Q: What does PBE0-D3(BJ)//ωB97X-D3(BJ) give for the ionizing electron–NH₂OH collision producing NH₂ + OH⁺ + 2e in the gas phase (parent molecule: hydroxylamine)?
A: The thermochemical onset at 0 K is 15.55 eV.

Q: What does PBEsol at r2SCAN's lattice give for N on O's site in InGaZnO4 (P2/m) (Ga and Zn ordered in rows, charge +4, C1 symmetry, local vibrational mode: the 2nd highest of 3 found about its light atoms, an asymmetric O-N-O stretch) (remark: its lab check passed, but had no case like this; further local modes may be missing)?
A: The harm. freq. is 936 1/cm.

Task: estimate the PBEsol result for Yb-substituted wurtzite AlN (16.7% cation-site substitution) (σ = 0, monodomain, single SQS configuration, Al₄₀Yb₈N₄₈) (remark: not checked against measurements).
Answer: elastic tensor component C11 309 GPa, elastic tensor component C12 137 GPa, elastic tensor component C13 120 GPa, elastic tensor component C33 265 GPa and elastic tensor component C44 94 GPa

Task: estimate the scalar-relativistic PBE0 result for a pair of neutral H and Zr atoms in vacuum (state: lowest found, energy reference: free atoms) (remark: not checked against measurements).
Answer: E_int at R = 1.2 Å 1.838 eV, E_int at R = 1.3 Å 0.097 eV, E_int at R = 1.4 Å -1.055 eV and E_int at R = 1.5 Å -1.865 eV

Q: What does HSE06//r2SCAN+rVV10 give for a rearranged form of amorphous Al2O3 with OH, after adsorbing 1.8 HF per nm² (1.11 nm² cell) (remark: a rebuilt layer, which a real surface needn't reach; one patch of a glass that a learned potential made)?
A: The shift of the vacuum level from the unmodified surface, relative to the potential deep in the slab is -0.03 eV.

Q: What does r2SCAN on HSE06 geometries give for a V_Si-V_Ge pair in zincblende GeSi (an ordered alloy, charge -3, spin 1/2, about C1 symmetry, nucleus: Ge with 3 Si at 2.43 to 2.45 Å, 3.3 Å from the atom with the most spin) (remark: sensitive to the k-mesh; rough, as it's sensitive to the k-mesh; the isotropic part lacks core polarization)?
A: The isotropic component of the germanium-73 hyperfine tensor is -27.9 MHz and the anisotropic ⁷³Ge hyperfine coupling constant b (A∥ = a + 2b) is -0.58 MHz.

Q: What does r2SCAN give for the N_O defect in tetragonal BaO₃Ti (P4mm, #99) (2c site, 2-fold coordinated by titanium, average site–Ti distance 1.99 Å) (remark: the perfect host is probably unstable at 0 K)?
A: The nearest-neighbour N–Ti distance, charge state 0 is 2.02 Å and the displacement of N from the lattice site in charge state 0 is 0.01 Å.

Q: What does RPBE give for tetragonal Rh₂Si₂Y (I4/mmm, #139) (remark: not checked against measurements)?
A: The ρλ along the a axis at constant λ is 18.9 ×10⁻¹⁶ Ω m², the ρλ along the c axis at constant λ is 11.4 ×10⁻¹⁶ Ω m² and the direction-averaged ρ₀λ product (constant mean free path approximation) is 15.5 ×10⁻¹⁶ Ω m².

Q: What does r2SCAN with HSE06 band edges give for the Ge_Al defect in alpha-AlF₃ (R-3c, #167) (remark: such peaks were too low in GaN; this method missed its lab check on levels)?
A: The peak photon energy emitted if hole capture by the -1 charge state is radiative is 4.29 eV.

Q: What does HSE06 on r2SCAN geometries give for a Ga atom (with a share of the trapped electrons; neighbours O at 1.84, 1.89 and 1.91 Å; nearest metal In at 2.70 Å; 1.37 Å from the defect) at an O vacancy holding one H (charge -1; as H on metal; the missing O was bonded to 3 Ga; nearest metals Ga at 1.4 Å, In at 2.1 Å, Zn at 2.4 Å, Ga at 3.3 Å and Ga at 3.4 Å) in amorphous In-Ga-Zn-O (In:Ga:Zn = 1:3:2) (remark: such values missed their lab check; a learned potential made the glass; metals trap two of the electrons, and in HSE06 such forms are almost never as stable as charge +1)?
A: The quadrupole interaction constant C_Q of the ⁷¹Ga nucleus is 15.0 MHz and the EFG asymmetry parameter η is 0.80.

Task: estimate the transition-state theory on ωB97M-V//r2SCAN+rVV10 result for the etch step (*Si)3SiF + H2O(g) + H2O(g) → (*Si)3Si(OH) + HF(g) + H2O(g) (H2O replacing F, with a second H2O as the proton's relay) on Si(111), with one F on each top Si atom (1.15 nm² cell) (remark: r2SCAN+rVV10 missed its lab check on barriers; the products lie above the transition state).
Answer: base-10 logarithm of the forward rate constant in s⁻¹ at 25 °C, with the adsorbed state as the initial state 8.3, base-10 logarithm of the forward rate constant in s⁻¹ at 250 °C, with the adsorbed state as the initial state 10.3 and base-10 logarithm of the forward rate constant in s⁻¹ at 600 °C, with the adsorbed state as the initial state 11.3

Task: estimate the r2SCAN result for the vacancy Frank partial in cubic AlSb (F-43m, #216) (b = 1/3⟨111⟩, line direction ⟨110⟩, stacking fault on (111), lowest-energy core structure found, dislocation dipole array with core separation 18 Å) (remark: not checked against measurements).
Answer: prelogarithmic factor Kb²/4π 0.286 eV/Å and dislocation excess volume per unit length (average of Al and Sb cores) 2.7 Å³/Å

Task: estimate the optB88-vdW//r2SCAN+rVV10 result for HfI4 adsorbed on a full inhibitor layer of bis(dimethylamino)dimethylsilane (bound by SiMe2(NMe2)2 + H* → SiC4H12N* + C2H7N; 1.7 per nm²), less one molecule per cell, on amorphous HfO₂ with 6.7 OH/nm² (A = 1.19 nm² per cell) (remark: not checked against measurements; one patch of a glass that a learned potential made).
Answer: adsorption energy for molecular (undissociated) adsorption, negative if favourable -1.38 eV

Task: estimate the r2SCAN result for polar orthorhombic (Pca21) ZrO2 with Mg on 3.12% of the cation sites and compensating vacancies on 1.56% of the O sites ((001) film at +1% biaxial strain, one quasi-random Zr31MgO63 cell) (remark: not checked against measurements).
Answer: mean static dielectric constant at fixed strain 26.8, κ along the surface normal of the film (static, fixed strain) 29.1, ε∞ (mean) 4.94, long-axis (a) static dielectric constant, strain-clamped 22.0, clamped static relative permittivity along b 29.4 and clamped static relative permittivity along the polar axis c 29.1

Task: estimate the rev-vdW-DF2//r2SCAN+rVV10 result for SiMeCl3 adsorbed on bare Ge(100), with buckled dimers (p(2×2)) (molecularly adsorbed at 0.78 per nm²) (remark: the same calculation in r2SCAN+rVV10 missed its lab check; at best metastable, as a reacted form is lower in r2SCAN+rVV10).
Answer: E_slab+ads − E_slab − E_ads,free -0.43 eV

Task: estimate the r2SCAN result for Ru diffusing along the (11-23) grain boundary with symmetric tilt about [1-100] in hexagonal close-packed Ru (remark: this method missed its lab check).
Answer: energy of formation of a Ru vacancy 1.62 eV and E_f(Ru_i) 1.73 eV